Computed values

When IrTe2 (P-3m1) is measured, the density is 10.3 g/cm³ (X-ray density). When iridium ditelluride (P$\bar{3}$m1) is calculated with r2SCAN+rVV10, the crystallographic density D$_x$ is 10.15 g cm⁻³, the energy above the convex hull of competing phases is 36 meV atom⁻¹, the crystal binding energy relative to isolated atoms is 4.46 eV/atom and the density of states at the Fermi level is 0.57 per eV per atom.

We ran r2SCAN+U+rVV10 on Cu$_9$O$_8$(O$_2$) (P$\bar{1}$) and found that its crystallographic density D$_x$ is 6.31 g cm⁻³ and its energy above the convex hull of competing phases is 71 meV atom⁻¹.

We ran r2SCAN on Ni₂TmP₂ (No. 139) and found that its crystallographic density D$_x$ is 8.54 g cm⁻³ and its density of states at the Fermi level is 0.28 per eV per atom.

When Fe2TiGa (Fm-3m) is calculated with r2SCAN, the crystallographic density D$_x$ is 7.19 g cm⁻³, the energy above the convex hull of competing phases is 106 meV atom⁻¹, the crystal binding energy relative to isolated atoms is 4.39 eV/atom and the density of states at the Fermi level is 1.40 per eV per atom.

When Zn$_3$BeTe$_4$ (Pmn2$_1$) is calculated with r2SCAN+rVV10, the crystallographic density D$_x$ is 5.59 g cm⁻³, the energy above the convex hull of competing phases is 10 meV atom⁻¹ and the crystal binding energy relative to isolated atoms is 2.87 eV/atom.

We ran r2SCAN on Sr$_4$ZrIr$_2$O$_9$ (P321) and found that its crystallographic density D$_x$ is 7.19 g cm⁻³, its energy above the convex hull of competing phases is 52 meV atom⁻¹ and its crystal binding energy relative to isolated atoms is 5.79 eV/atom.

When BaSi2O5 (sanbornite, Pnma) is measured, the density is 3.77 g/cm³ (single crystal, calculated from X-ray cell). We ran r2SCAN on BaSi2O5 (P3121) and found that its crystallographic density D$_x$ is 3.95 g cm⁻³, its energy above the convex hull of competing phases is 83 meV atom⁻¹ and its crystal binding energy relative to isolated atoms is 6.29 eV/atom.

When ScZr$_3$C$_3$ (Cm) is calculated with r2SCAN+rVV10, the crystallographic density D$_x$ is 5.64 g cm⁻³, the energy above the convex hull of competing phases is 22 meV atom⁻¹, the crystal binding energy relative to isolated atoms is 7.36 eV/atom and the density of states at the Fermi level is 0.24 per eV per atom.

We ran r2SCAN on Ti$_2$FeCo$_3$Si$_2$ (Pn$\bar{3}$m) and found that its crystallographic density D$_x$ is 6.91 g cm⁻³, its energy above the convex hull of competing phases is 25 meV atom⁻¹, its crystal binding energy relative to isolated atoms is 5.31 eV/atom and its density of states at the Fermi level is 0.30 per eV per atom.

We ran r2SCAN on Ca$_5$Au$_2$Sb (I4/mcm) and found that its crystallographic density D$_x$ is 5.15 g cm⁻³, its energy above the convex hull of competing phases is 27 meV atom⁻¹, its crystal binding energy relative to isolated atoms is 3.32 eV/atom and its density of states at the Fermi level is 0.48 per eV per atom.

When Pt$_2$GaGeSe$_8$ (P2/m) is calculated with r2SCAN+D4, the crystallographic density D$_x$ is 7.60 g cm⁻³, the energy above the convex hull of competing phases is 55 meV atom⁻¹ and the density of states at the Fermi level is 0.34 per eV per atom.

Experiment gives Gd2Mo3O12 (phase not stated) a density of 4.58 g/cm³ (single crystal). We ran r2SCAN on gadolinium molybdate (Ia$\bar{3}$d) and found that its crystallographic density D$_x$ is 3.96 g cm⁻³, its energy above the convex hull of competing phases is 55 meV atom⁻¹ and its crystal binding energy relative to isolated atoms is 6.12 eV/atom.

We ran OFR2 on NiAsP (P213) and found that its crystallographic density D$_x$ is 6.30 g cm⁻³ and its density of states at the Fermi level is 0.16 per eV per atom.

When Hf$_{15}$RuO$_{32}$ (P1) is calculated with r2SCAN, the crystallographic density D$_x$ is 9.90 g cm⁻³, the energy above the convex hull of competing phases is 29 meV atom⁻¹ and the crystal binding energy relative to isolated atoms is 7.62 eV/atom.

When Cs$_2$Ca$_2$HfTa$_2$O$_{10}$ (P2$_1$/c) is calculated with r2SCAN, the crystallographic density D$_x$ is 6.81 g cm⁻³, the energy above the convex hull of competing phases is 11 meV atom⁻¹ and the crystal binding energy relative to isolated atoms is 6.45 eV/atom.

We ran r2SCAN+rVV10 on NaAl$_7$Ge (P4/nmm) and found that its crystallographic density D$_x$ is 3.01 g cm⁻³, its energy above the convex hull of competing phases is 37 meV atom⁻¹, its crystal binding energy relative to isolated atoms is 3.54 eV/atom and its density of states at the Fermi level is 0.31 per eV per atom.

We ran r2SCAN on MgZnBe2Te4 (P2/m) and found that its crystallographic density D$_x$ is 5.05 g cm⁻³, its energy above the convex hull of competing phases is 140 meV atom⁻¹ and its crystal binding energy relative to isolated atoms is 2.98 eV/atom.

We ran r2SCAN on Rb$_3$Sr$_5$Ru$_4$MoRe$_3$O$_{32}$ (P$\bar{4}$) and found that its crystallographic density D$_x$ is 4.95 g cm⁻³, its energy above the convex hull of competing phases is 15 meV atom⁻¹ and its crystal binding energy relative to isolated atoms is 5.25 eV/atom.

When Ni$_6$PtSi (Fm$\bar{3}$m) is calculated with r2SCAN, the crystallographic density D$_x$ is 10.63 g cm⁻³, the energy above the convex hull of competing phases is 50 meV atom⁻¹, the crystal binding energy relative to isolated atoms is 4.98 eV/atom and the density of states at the Fermi level is 0.65 per eV per atom.

When Pb8Cr7PoO32 (P1) is calculated with r2SCAN, the crystallographic density D$_x$ is 6.30 g cm⁻³, the energy above the convex hull of competing phases is 43 meV atom⁻¹ and the crystal binding energy relative to isolated atoms is 4.55 eV/atom.

When Ti$_5$Re$_2$O$_{14}$ (P2$_1$/c) is calculated with r2SCAN, the crystallographic density D$_x$ is 6.24 g cm⁻³, the crystal binding energy relative to isolated atoms is 6.53 eV/atom and the density of states at the Fermi level is 0.165 per eV per atom.

In the lab, Ni3Si2 (orthorhombic, Cmc21) shows a density of 6.75 g/cm³. When Ni$_3$Si$_2$ (Cmcm) is calculated with r2SCAN, the crystallographic density D$_x$ is 6.94 g cm⁻³, the energy above the convex hull of competing phases is 3 meV atom⁻¹, the crystal binding energy relative to isolated atoms is 5.16 eV/atom and the density of states at the Fermi level is 0.29 per eV per atom.

When ordered Ge$_{0.5}$Si$_{0.5}$Te (R3m) is calculated with r2SCAN, the crystallographic density D$_x$ is 5.51 g cm⁻³, the energy above the convex hull of competing phases is 215 meV atom⁻¹ and the crystal binding energy relative to isolated atoms is 3.15 eV/atom.

When Sr$_6$Yb$_2$As$_2$Te$_5$ (R$\bar{3}$m) is calculated with r2SCAN+rVV10, the crystallographic density D$_x$ is 5.32 g cm⁻³, the energy above the convex hull of competing phases is 24 meV atom⁻¹ and the crystal binding energy relative to isolated atoms is 4.13 eV/atom.